First-principles data

Sn2Zr3Se8 [C2/m, monoclinic], (110)-oriented surface, film thickness 20.0 Å
functional: PET-OMAD-S (machine-learned potential)
surface energy σ: 0.38 J m-2

LaTaO4 [I4_1/a, tetragonal], (001)-oriented surface, film thickness 11.5 Å
functional: DFT-PBEsol
surface energy σ: 0.76 J m-2

PdAu4In [C2/m, monoclinic], (100)-oriented surface, film thickness 8.7 Å
functional: r²SCAN+SOC
remark: doubtful: it includes the strain energy of another functional's geometry
surface energy σ: 1.08 J m-2

AuIn8 [I4/mmm], (100) surface, 19.6 Å film
functional: BEEF-vdW
remark: doubtful: it includes the strain energy of another functional's geometry
surface energy σ: 0.40 J m-2

Pt2AuZn6 [C2/m], (010) surface, 3.8 Å film
functional: hybrid DFT (HSE06)
remark: doubtful: it includes the strain energy of another functional's geometry
surface energy σ: 1.09 J m-2

SrNbNO2 [I4cm, tetragonal], (100)-oriented surface, film thickness 8.3 Å
functional: vdW-DF2
remark: doubtful: it includes the strain energy of another functional's geometry
surface energy σ: 1.23 J m-2

ScS [P6_3/mmc, hexagonal], (10-10)-oriented surface, film thickness 12.3 Å
functional: HISS
remark: doubtful: it includes the strain energy of another functional's geometry
surface energy σ: 0.94 J m-2

Pd2NiGe4 [R-3m, rhombohedral], (11-20)-oriented surface, film thickness 7.7 Å
functional: DFT-PBEsol
surface energy σ: 1.11 J m-2

Ta2CoAl3 [P63/mmc], (10-10) surface, 8.8 Å film
functional: hybrid DFT (HSE06)
remark: doubtful: it includes the strain energy of another functional's geometry
surface energy σ: 2.20 J m-2

BaPt3 [R-3m], (10-10) surface, 3.9 Å film
functional: HSE12s
remark: doubtful: it includes the strain energy of another functional's geometry
surface energy σ: 1.20 J m-2

La2PdO2 [I4/mmm, tetragonal], (101)-oriented surface, film thickness 11.3 Å
functional: DFT (LDA)
remark: doubtful: it includes the strain energy of another functional's geometry
surface energy σ: 0.66 J m-2

Au3O4 [P2_1/c, monoclinic], (010)-oriented surface, film thickness 13.6 Å
functional: hybrid DFT (HSE06)
remark: doubtful: it includes the strain energy of another functional's geometry
surface energy σ: 0.77 J m-2

CaLaAuZn [F-43m, cubic], (110)-oriented surface, film thickness 10.3 Å
functional: hybrid DFT (HSE06)
remark: doubtful: it includes the strain energy of another functional's geometry
surface energy σ: 0.77 J m-2

AgInSeTe [R3m], (11-20) surface, 6.7 Å film
functional: DFT-PBEsol
surface energy σ: 0.25 J m-2

VNb2TaO8 [Imm2, orthorhombic], (010)-oriented surface, film thickness 6.8 Å
functional: MACE-MPA-0 (machine-learned potential)
remark: not the ground state
surface energy σ: 0.52 J m-2

Ti3Ru [Cmcm, orthorhombic], (010)-oriented surface, film thickness 17.7 Å
functional: hybrid DFT (HSE06)
remark: doubtful: it includes the strain energy of another functional's geometry
surface energy σ: 2.06 J m-2

WPd5Cu4 [P4/mmm, tetragonal], (110)-oriented surface, film thickness 7.9 Å
functional: WC
remark: doubtful: it includes the strain energy of another functional's geometry
surface energy σ: 2.17 J m-2

BaMnIrAs2 [I-4m2, tetragonal], (100)-oriented surface, film thickness 5.9 Å
functional: DFT (r2SCAN)
remark: not the ground state
surface energy σ: 0.90 J m-2

InAl4As3Sb2 [C2, monoclinic], (100)-oriented surface, film thickness 9.4 Å
functional: DFT-PBEsol
surface energy σ: 1.03 J m-2

K3CrH6 [Fm-3m, cubic], (110)-oriented surface, film thickness 8.9 Å
functional: DFT-PBEsol
surface energy σ: 0.40 J m-2

KAgF3 [Pnma, orthorhombic], (100)-oriented surface, film thickness 12.3 Å
functional: r²SCAN+SOC
remark: doubtful: it includes the strain energy of another functional's geometry
surface energy σ: 0.31 J m-2

MnFe2Ni2 [R-3m, rhombohedral], (0001)-oriented surface, film thickness 8.0 Å
functional: BEEF-vdW
remark: doubtful: it includes the strain energy of another functional's geometry
surface energy σ: 2.19 J m-2

wolframite-type InVO4, (001)-oriented surface, film thickness 4.9 Å
functional: MACE-MPA-0 (machine-learned potential)
surface energy σ: 0.58 J m-2

PdPtGe [I-4m2], (100) surface, 6.0 Å film
functional: DFT (r2SCAN)
surface energy σ: 1.24 J m-2

Ba2IrO3 [Immm, orthorhombic], (100)-oriented surface, film thickness 7.7 Å
functional: hybrid DFT (HSE06)
remark: doubtful: it includes the strain energy of another functional's geometry
surface energy σ: 1.07 J m-2

AlBAs2 [R3m], (11-20) surface, 7.3 Å film
functional: r²SCAN+D3(BJ)
surface energy σ: 0.82 J m-2

ZrTi2GeO8 [Cmm2, orthorhombic], (100)-oriented surface, film thickness 9.7 Å
functional: WC
remark: doubtful: it includes the strain energy of another functional's geometry
surface energy σ: 0.89 J m-2

ZnPbF6 [R-3, rhombohedral], (10-10)-oriented surface, film thickness 7.6 Å
functional: r²SCAN+rVV10
remark: doubtful: it includes the strain energy of another functional's geometry
surface energy σ: 0.82 J m-2

TaCo2In [Fm-3m, cubic], (110)-oriented surface, film thickness 4.3 Å
functional: DFT-PBEsol
surface energy σ: 1.86 J m-2

Zr6NO2 [Pnnm, orthorhombic], (001)-oriented surface, film thickness 4.9 Å
functional: hybrid DFT (HSE06)
remark: doubtful: it includes the strain energy of another functional's geometry
surface energy σ: 1.74 J m-2

Hf2NiP [P2_1/m, monoclinic], (010)-oriented surface, film thickness 7.1 Å
functional: MACE-MPA-0 (machine-learned potential)
surface energy σ: 1.98 J m-2

Na5InO4 [Pmmn, orthorhombic], (100)-oriented surface, film thickness 11.0 Å
functional: vdW-DF3-opt1
remark: doubtful: it includes the strain energy of another functional's geometry
surface energy σ: 0.94 J m-2